Computed values

rhombohedral Y2CuSe (R-3m), neutral Cu-on-Y antisite defect (Cu_Y), 28-atom cell / hybrid DFT (HSE06) / density of states within about 0.4 eV of the Fermi level 0.570 states/eV per atom
tetragonal HfNbZn2 (P4/mmm), neutral Hf vacancy (V_Hf), 32-atom cell / vdW-DF-C09 / density of states within about 0.4 eV of the Fermi level 0.717 states/eV per atom
cubic perovskite BaMoO3 (Pm-3m), substitutional Ge on the Mo site (Ge_Mo), 14.3% Ge / MGGAC / density of states within about 0.4 eV of the Fermi level 0.337 states/eV per atom
hexagonal Ni3In (P6_3/mmc), substitutional vanadium on the In site, 16.7% V / DFT (r2SCAN) / density of states within about 0.4 eV of the Fermi level 0.922 states/eV per atom / spin polarisation near the Fermi level -27.05 % / net spin moment of the cell 2.286 μB / largest spin moment on one atom 0.419 μB